Simulation summary

DFT (r2SCAN) run on low-density non-crystalline InGaZnO₄ (mass density 5.24 g/cm³), Zn atom (bonded to 4 O; to 3 O without the defect; 2.38 Å from the defect) at interstitial H (charge -1; as a hydroxyl; nearest metals Zn at 2.4 Å, Zn at 2.5 Å, Zn at 2.6 Å, In at 3.1 Å and Ga at 3.3 Å) (remark: such values missed their lab check; a learned potential made the glass; metals trap two of the electrons, and in HSE06 such forms are almost never as stable as charge +1; includes a lasting rearrangement of the glass) finished: nuclear quadrupole coupling constant C_Q of ⁶⁷Zn = 14.6 MHz, EFG tensor asymmetry = 0.32
PBE0-D3(BJ)//ωB97X-D3(BJ) run on reactant complex of the gas-phase reaction Hf(CH3O)(MeCp)2(CH3) + HOSiH2OSiH2OH → Hf(OSiH2OSiH2OH)(CH3O)(MeCp)2 + CH4, singlet; second reactant: a molecular model of a pair of neighbouring silanols; surface modeled: silica (remark: not checked against measurements) finished: H(298 K) − ΣH(free reactants, 298 K) = -59.5 kJ mol⁻¹